Simulation summary

r2SCAN predicts that BaSrCd₂O₂S₂ (space group P3m1, No. 156) has a static εr of 10.6.